Simulation summary

| Formula | System | Functional | Remark | ¹⁷O quadrupole coupling constant (C_Q) [MHz] | η_Q |
|---|---|---|---|---|---|
| amorphous InGaZnO4 | O atom (bonded to 3 Ga; 3.03 Å from the defect) at interstitial H (charge -1; as H on metal; nearest metals Ga at 1.6 Å, Zn at 1.7 Å, In at 2.9 Å, Zn at 3.0 Å and Zn at 3.5 Å) | DFT (r2SCAN) | such values missed their lab check; a learned potential made the glass; usually not the lowest form at this charge; includes a lasting rearrangement of the glass | 4.84 | 0.31 |